La2Pt5B2 [P4/mmm], (112) surface / LDA / specific surface energy 1.1 J m⁻²
CdF₆Sr₂ [No. 139], (101) facet / r2SCAN+rVV10 / specific surface energy 0.6 J m⁻²